Simulation summary

the reaction Ru(Me-amd)2(CO)2* → Ru(Me-amd)2(CO)* + CO* on Ru(0001) precovered with 5.0 H per nm², 1.59 nm² cell, Me-amd: N,N'-dimethylacetamidinate / harmonic transition-state theory on rev-vdW-DF2 (remark: this method missed its lab check on clean surfaces' barriers; the search may have missed a lower arrangement of the layer; may be too fast, as any rise to the separated fragments isn't counted) / lg(k_fwd/s⁻¹) at 200 °C 10.9 / lg(k_fwd/s⁻¹) at 300 °C 11.4 / lg(k_fwd/s⁻¹) at 400 °C 11.7
reaction Zn(C2H5)2* → Zn(C2H5)* + C2H5* on Ir(111) precovered with 2.5 Me-amd per nm², 1.61 nm² cell, Me-amd: N,N'-dimethylacetamidinate / harmonic transition-state theory on r2SCAN+rVV10//rev-vdW-DF2 (remark: the same calculation in rev-vdW-DF2 missed its lab check on clean surfaces' barriers; an adsorbed state may be short-lived; the saddle is mainly another motion than the bond's breaking; may be too fast, as any rise to the separated fragments isn't counted) / lg(k_fwd/s⁻¹) at 200 °C 12.1 / lg(k_fwd/s⁻¹) at 300 °C 12.1 / lg(k_fwd/s⁻¹) at 400 °C 12.2
cyclo[CCCH₂CHCCHCHCH]* → cyclo[CCCHCHCCHCHCH]* + H* on Rh(100) / harmonic transition-state theory on rev-vdW-DF2 (remark: this method missed its lab check on barriers) / lg(k_fwd/s⁻¹) at 200 °C 4.4 / lg(k_fwd/s⁻¹) at 300 °C 6.0 / lg(k_fwd/s⁻¹) at 400 °C 7.1 / log10(k_rev/s⁻¹) at 300 °C, per site at unit coverages 5.5
reaction MoO2(acac)2* → MoO2(CH3C(O)CHC(CH2)O)(acac)* + H* on Mo(321) precovered with 9.0 NH per nm², 1.67 nm² cell, acac: acetylacetonate / harmonic transition-state theory on optB88-vdW//rev-vdW-DF2 (remark: the same calculation in rev-vdW-DF2 missed its lab check on clean surfaces' barriers; the layer rearranges into a higher form than its reference, and a lower one may exist; the search may have missed a lower arrangement of the layer; may be too fast, as any rise to the separated fragments isn't counted) / lg(k_fwd/s⁻¹) at 200 °C 9.2 / lg(k_fwd/s⁻¹) at 300 °C 9.9 / lg(k_fwd/s⁻¹) at 400 °C 10.5 / log10 of the reactive sticking coefficient at 300 °C, neglecting site blocking by the layer 0.0